Simulation summary

Compound  Symmetry  System  Functional  Remark  Result
Ga1 Ge8 Sn7  P-4m2, No. 115  long dopant–dopant distance  PW91  doubtful: it includes the strain energy of another functional's geometry  interaction energy of the pair (negative for attraction) 0.267 eV
S1 Te5 Zr3  P3m1, No. 156  Se atom occupying a Te lattice site (Se_Te) (site 4 of 5), 1 in every 20 substituted  PBE+D3(BJ)  -  lattice constant a 3.829 Å; lattice constant c 19.29 Å; mean distance from the doped site to its 3 nearest neighbours 2.678 Å; change in volume per atom -0.435 %
Si2CGe  R3m  (11-20) surface, 6.7 Å film  PBE+D3(BJ)  -  work function 4.57 eV
Mo1 S1 Se3 W1  P3m1, No. 156  neutral W on the Se site (W_Se) (site 2 of 3), 24-site supercell, all Δμ = 0 relative to the elemental phases  rev-vdW-DF2  -  defect formation energy 5.73 eV
epsilon-iron monosilicide  -  neutral vacant Fe site (Va_Fe), cell size N_atoms = 32  PBE  -  mean outward shift of the defect site's first shell of neighbours -0.040 Å; largest shift of a host atom 0.216 Å
Ga1 Ge2 Sb1 Te5  P3m1, No. 156  neutral vacant Te site (Va_Te) (next to 6 Ge), cell size N_atoms = 36  LDA  -  density of states within about 0.4 eV of the Fermi level 0.340 states/eV per atom
As5 Ga8 In2 Sb5  P1, No. 1  -  PBEsol  -  lattice constant a 4.223 Å; lattice constant b 7.341 Å; lattice constant c 17.40 Å
N3 Sc2 Y1(010) surface  C2/m, No. 12  film thickness 4.9 Å  RPBE  -  work function 2.22 eV